Calculated properties

Formula  Case  Method  Remark  Initial-state contribution to the O 1s binding energy shift from the average over O atoms in the defect-free film [eV]  Initial-state chemical shift of the O 1s XPS binding energy from the same atom's defect-free value [eV]
amorphous InGaZnO4 (cooled at 270 K/ps)  O atom (bonded to 1 In, 1 Ga and 1 Zn; 3.11 Å from the defect) at interstitial H (charge -1; as H on metal; nearest metals Ga at 1.6 Å, Ga at 2.0 Å, In at 2.6 Å, Zn at 3.5 Å and Zn at 3.5 Å)  DFT-r2SCAN  not checked against measurements; a learned potential made the glass; usually not the lowest form at this charge; without the cell's charged background, about 0.2 eV higher per unit of positive charge; with the core hole its sign may differ  -0.14  0.11
amorphous indium gallium zinc oxide with an atomic ratio of In:Ga:Zn = 4:1:1  O atom (bonded to 4 In; 3.63 Å from the defect) at interstitial H (charge -1; as a hydroxyl; nearest metals In at 2.5 Å, Zn at 2.6 Å, In at 2.7 Å, In at 2.7 Å and In at 3.0 Å)  DFT-r2SCAN  not checked against measurements; a learned potential made the glass; it may ionize in a larger cell; metals trap two of the electrons, and in HSE06 such forms are almost never as stable as charge +1; without the cell's charged background, about 0.2 eV higher per unit of positive charge; with the core hole its sign may differ  -0.13  -0.16
amorphous Ga-Zn oxide (Ga:Zn = 5:1)  O atom (of a hydroxyl; neighbours Ga at 1.88 Å (which has 4 O), Ga at 1.99 Å (5 O); H at 0.974 Å; 0.97 Å from the defect) at an O vacancy holding two H (charge +2; as one H on metal and a hydroxyl; the missing O was bonded to 3 Ga; nearest metals Ga at 1.8 Å, Ga at 1.9 Å, Ga at 2.2 Å, Ga at 3.4 Å and Ga at 3.7 Å)  DFT-r2SCAN  not checked against measurements; a learned potential made the glass; without the cell's charged background, about 0.2 eV higher per unit of positive charge; with the core hole its sign may differ  1.05  1.74
amorphous indium zinc oxide with an atomic In:Zn ratio of 1:3  O atom (bonded to 2 In and 3 Zn; 2.58 Å from the defect) at an O vacancy (charge 0; the missing O was bonded to 2 In and 2 Zn; nearest metals Zn at 1.5 Å, In at 1.9 Å, In at 2.4 Å, Zn at 2.6 Å and Zn at 3.0 Å)  DFT-r2SCAN  not checked against measurements; a learned potential made the glass; it may ionize in a larger cell; includes a lasting rearrangement of the glass; with the core hole its sign may differ  0.46  0.17
amorphous indium gallium zinc oxide with an atomic ratio of In:Ga:Zn = 4:2:3  O atom (bonded to 1 In and 2 Ga; 3.25 Å from the defect) at interstitial H (charge -1; as a hydroxyl; nearest metals Zn at 2.5 Å, In at 2.7 Å, In at 2.7 Å, In at 2.9 Å and Ga at 3.1 Å)  DFT-r2SCAN  not checked against measurements; a learned potential made the glass; it may ionize in a larger cell; metals trap two of the electrons, and in HSE06 such forms are almost never as stable as charge +1; without the cell's charged background, about 0.2 eV higher per unit of positive charge; with the core hole its sign may differ  0.48  0.25
amorphous indium gallium zinc oxide with an atomic ratio of In:Ga:Zn = 3:1:1  O atom (bonded to 2 In, 1 Ga and 1 Zn; 3.69 Å from the defect) at interstitial H (charge -1; as a hydroxyl; nearest metals In at 2.7 Å, In at 2.8 Å, In at 2.9 Å, In at 3.0 Å and Zn at 3.1 Å)  DFT-r2SCAN  not checked against measurements; a learned potential made the glass; metals trap two of the electrons, and in HSE06 such forms are almost never as stable as charge +1; includes a lasting rearrangement of the glass; without the cell's charged background, about 0.2 eV higher per unit of positive charge; with the core hole its sign may differ  0.19  -0.11
amorphous indium gallium zinc oxide with an atomic ratio of In:Ga:Zn = 1:1:2  O atom (bonded to 1 Ga and 2 Zn; 3.57 Å from the defect) at an O vacancy holding two H (charge +2; as one H on metal and a hydroxyl; the missing O was bonded to 1 In and 3 Zn; nearest metals Zn at 2.0 Å, Zn at 2.0 Å, In at 2.1 Å, Zn at 2.4 Å and Zn at 3.6 Å)  DFT-r2SCAN  not checked against measurements; a learned potential made the glass; without the cell's charged background, about 0.2 eV higher per unit of positive charge; with the core hole its sign may differ  0.21  0.24
amorphous indium gallium zinc oxide with an atomic ratio of In:Ga:Zn = 10:1:1  O atom (bonded to 3 In; 2.83 Å from the defect) at an O vacancy (charge +2; the missing O was bonded to 3 In; nearest metals In at 2.3 Å, In at 2.3 Å, In at 2.5 Å, In at 3.1 Å and In at 3.2 Å)  DFT-r2SCAN  not checked against measurements; a learned potential made the glass; without the cell's charged background, about 0.2 eV higher per unit of positive charge; with the core hole its sign may differ  0.53  0.01
amorphous indium gallium zinc oxide with an atomic ratio of In:Ga:Zn = 1:3:2  O atom (bonded to 2 Ga and 1 Zn; 3.12 Å from the defect) at an O vacancy (charge +2; the missing O was bonded to 1 In, 1 Ga and 2 Zn; nearest metals In at 2.4 Å, Zn at 2.5 Å, Zn at 2.8 Å, Ga at 3.0 Å and Ga at 3.3 Å)  DFT-r2SCAN  not checked against measurements; a learned potential made the glass; without the cell's charged background, about 0.2 eV higher per unit of positive charge; with the core hole its sign may differ  0.44  0.23
amorphous indium gallium oxide with an atomic In:Ga ratio of 1:1  O atom (bonded to 2 In and 2 Ga; 2.73 Å from the defect) at an O vacancy holding one H (charge +1; as H on metal; the missing O was bonded to 1 In and 2 Ga; nearest metals Ga at 1.8 Å, Ga at 2.2 Å, In at 2.5 Å, Ga at 2.8 Å and In at 3.6 Å)  DFT-r2SCAN  not checked against measurements; a learned potential made the glass; without the cell's charged background, about 0.2 eV higher per unit of positive charge; with the core hole its sign may differ  0.15  0.04
amorphous indium zinc oxide with an atomic In:Zn ratio of 1:1  O atom (bonded to 2 In and 2 Zn; 3.93 Å from the defect) at interstitial H (charge -1; as H on metal; nearest metals In at 1.8 Å, Zn at 1.9 Å, In at 2.5 Å, In at 2.8 Å and Zn at 2.8 Å)  DFT-r2SCAN  not checked against measurements; a learned potential made the glass; usually not the lowest form at this charge; without the cell's charged background, about 0.2 eV higher per unit of positive charge; with the core hole its sign may differ  0.13  0.13
amorphous indium gallium oxide with an atomic In:Ga ratio of 1:2  O atom (of a hydroxyl; neighbours In at 2.10 Å (which has 5 O), In at 2.15 Å (6 O); H at 0.979 Å; 0.98 Å from the defect) at interstitial H (charge -1; as a hydroxyl; nearest metals Ga at 2.5 Å, In at 2.6 Å, Ga at 2.7 Å, In at 2.7 Å and In at 3.5 Å)  DFT-r2SCAN  not checked against measurements; a learned potential made the glass; metals trap two of the electrons, and in HSE06 such forms are almost never as stable as charge +1; includes a lasting rearrangement of the glass; without the cell's charged background, about 0.2 eV higher per unit of positive charge; with the core hole its sign may differ  -0.06  0.76
amorphous indium gallium zinc oxide with an atomic ratio of In:Ga:Zn = 2:1:2  O atom (bonded to 3 In and 1 Zn; to 2 In and 2 Zn without the defect; 2.84 Å from the defect) at interstitial H (charge -1; as H on metal; nearest metals Zn at 1.7 Å, In at 1.8 Å, In at 2.4 Å, In at 3.1 Å and Zn at 3.6 Å)  DFT-r2SCAN  not checked against measurements; a learned potential made the glass; usually not the lowest form at this charge; without the cell's charged background, about 0.2 eV higher per unit of positive charge; with the core hole its sign may differ  -0.51  -0.31
amorphous form of Ga$_{2}$O$_{3}$  O atom (bonded to 3 Ga; 3.95 Å from the defect) at interstitial H (charge -1; as a hydroxyl; nearest metals Ga at 2.5 Å, Ga at 2.6 Å, Ga at 2.6 Å, Ga at 2.7 Å and Ga at 3.0 Å)  DFT-r2SCAN  not checked against measurements; a learned potential made the glass; metals trap two of the electrons, and in HSE06 such forms are almost never as stable as charge +1; without the cell's charged background, about 0.2 eV higher per unit of positive charge; with the core hole its sign may differ  0.06  0.03
amorphous indium gallium zinc oxide with an atomic ratio of In:Ga:Zn = 1:3:6  O atom (bonded to 1 Ga and 2 Zn; to 1 Ga and 3 Zn without the defect; 2.85 Å from the defect) at interstitial H (charge +1; as a hydroxyl; nearest metals Ga at 2.4 Å, Zn at 2.6 Å, Zn at 2.7 Å, Zn at 2.8 Å and Ga at 3.2 Å)  DFT-r2SCAN  not checked against measurements; a learned potential made the glass; without the cell's charged background, about 0.2 eV higher per unit of positive charge; with the core hole its sign may differ  -0.10  -0.24
amorphous indium gallium zinc oxide with an atomic ratio of In:Ga:Zn = 2:2:1  O atom (bonded to 2 In, 1 Ga and 1 Zn; 3.67 Å from the defect) at interstitial H (charge +1; as a hydroxyl; nearest metals Ga at 2.5 Å, In at 2.7 Å, Ga at 2.8 Å, Zn at 2.8 Å and In at 2.9 Å)  DFT-r2SCAN  not checked against measurements; a learned potential made the glass; without the cell's charged background, about 0.2 eV higher per unit of positive charge; with the core hole its sign may differ  0.28  0.22